Calculated properties

formula	space group	case	measured	functional	remark	average electron effective mass [m₀]
Ta2Bi2SrO9	I4/mmm	under 2 GPa	-	AM05	-	0.40
PtSnS4	-	isolated sheet	-	LDA	-	0.48
Ge2O3H2	R-3	-	-	r²SCAN+D3(BJ)	-	0.87
CdYCsSe3	Cmcm	under +1.2% shear between [010] and [001]	-	LDA	doubtful	0.53
AlInSc2N4	Pmmm	under 15 GPa	-	PBE	-	0.26
GaLiCs2H4F2	C2/m	uniaxial strain ∥ [001]: +2%, transverse dimensions constant	-	PBEsol	-	0.60
h-BN	P63/mmc	under biaxial strain of -1.5% in the (0001) plane	-	LDA	-	0.51
SnGa2Cd3O8	Cm	under biaxial strain of -2% in the (100) plane	-	PBE	-	0.14
GeSiO4	C2	-1.5% uniaxial strain along [001]	-	PBE+D3(BJ)	-	0.65
Al2InScO6	P-3m1	-	-	LAK	-	0.47
cotunnite-type PbF2	-	-	-	PBEsol	-	0.87
14H-SiC	P3m1	+0.75% biaxial strain in the (10-10) plane	unstrained SiC (α, P63mc): electron mass 0.6 m_e (averaged effective mass)	PBE+D3	-	0.47
MoWSSe3	P3m1	-	-	LDA	-	0.52
SnGeSi2O8	Pmmm	-	-	LDA	-	0.30
ZnSiN2	P3m1	-	-	LDA	-	0.28
2H-CuGaO2	P63/mmc	+3% biaxial strain in the (0001) plane, other dimensions held	-	PBE	-	0.44
Ti2SrBaO6	Pmm2	+1.5% strain applied along the [100] axis	-	PBEsol	-	0.58
Cd2SnSiN4	Pc	-	-	PBE	-	0.13
CaH2O2	P-3m1	under biaxial strain of -1.5% in the (0001) plane	-	PBE+D3(BJ)	-	0.48
Li2SbAsO6	R-3	R-3-type order, 100% pairs of dissimilar atoms	-	PBEsol	-	0.46
SnBr4	P21/c	-	-	LAK	-	0.67
orthorhombic tridymite (SiO2)	C2221	+3% strain applied along the [010] axis	SiO2 (amorphous): electron mass 0.5 m_e (film, tunnelling effective mass, thermally grown thin oxide, Fowler-Nordheim tunnelling)	revPBE+D3(BJ)	-	0.86
AlPO4	I-4	-	-	r²SCAN	-	0.56
α-NaH2N	Fddd	+3% uniaxial strain along [001]	-	mBJ	-	0.63